Calculated properties

r2SCAN+rVV10 gives hexagonal Bi2S3 in P63mc a barrier to sliding of 1.90 meV/Å² and a barrier to sliding, at the harder gap if there are two of 1.90 meV/Å². vdW-DF3-opt2 predicts that trigonal Bi2Se3 in P-3c1 has a barrier to sliding of 0.86 meV/Å² and a barrier to sliding, at the harder gap if there are two of 0.86 meV/Å². r2SCAN+rVV10 gives rhombohedral TaHf2Cl in R-3m a barrier to sliding of 1.11 meV/Å² and a barrier to sliding, at the harder gap if there are two of 1.11 meV/Å². r2SCAN+rVV10 gives monoclinic MnCuP2S6 in C2 a barrier to sliding of 1.29 meV/Å² and a barrier to sliding, at the harder gap if there are two of 1.29 meV/Å². vdW-DF3-opt2 gives monoclinic BiSe2 in C2/m a barrier to sliding of 3.66 meV/Å² and a barrier to sliding, at the harder gap if there are two of 3.66 meV/Å². r2SCAN+rVV10 predicts that InGaSe3 in R3m has a barrier to sliding of 2.13 meV/Å². r2SCAN+D4 predicts that AgTa2F12 in P-1 has a barrier to sliding of 6.74 meV/Å² and a barrier to sliding, at the harder gap if there are two of 6.74 meV/Å². r2SCAN+D4 predicts that triclinic Nd(NH2SO3)3·2H2O in P-1 has a barrier to sliding of 27.79 meV/Å² and a barrier to sliding, at the harder gap if there are two of 27.79 meV/Å².